Al4BP4Sb (R3m, rhombohedral), at p = 3 GPa
functional: SevenNet-l3i5 (machine-learned potential)
volume: 19.6 Å³/atom

AuAgCl6 (R-3, rhombohedral)
functional: HISS
remark: doubtful
hole mass (harmonic mean over directions): 2.079 m_e